Calculated properties

- Be4CdTe5 in #119: DFT-PBEsol B_0 56 GPa
- YMnFeSi2 in #119: DFT-PBEsol cell volume per atom 14.9 Å³/atom
- NiIr7 in #225: optB86b-vdW total magnetic moment per atom 0.26 μB per atom
- Mg4IrCu in I422: PET-OMAD-S (machine-learned potential) B_0 69 GPa
- YRh4P3 in #123: PET-MAD-S 1.6 (machine-learned potential) frequency of the lowest Γ-point optical mode (negative values denote imaginary frequencies) 86.66 cm-1
- LaCuO2 in #194: OFR2 electron effective mass 0.85 mₑ
- K2HOCl in P21/m, +2% uniaxial strain along [001]: DFT-PBEsol energy relative to the unstrained structure 0.798 meV/atom, uniaxial stress (+ tensile, − compressive) 0.623 GPa
- AlInWO6 in #149: DFT-PBEsol electron effective mass 0.97 mₑ
- Sr2MgZn in #123: PBEsol+SOC (remark: without LO-TO splitting) top zone-centre optical mode 166 cm-1
- BaSr2Ca3Mg6 in C2/m: TM N(E) within ~0.4 eV of E_F 0.878 states/eV per atom, formation energy referenced to the P4/mmm phases of BaCaMg2 and SrCaMg2 2.121 meV/atom
- hexagonal perovskite Ba5Ta4O15, +0.8% uniaxial strain along [1-100]: DFT-HSE06 calculated minimum direct energy gap 4.659 eV, energy relative to the unstrained structure 0.562 meV/atom, uniaxial stress (+ tensile, − compressive) 1.559 GPa
- Hf2GaSb3 in #115, at 3 GPa: WC cell volume per atom 21.1 Å³/atom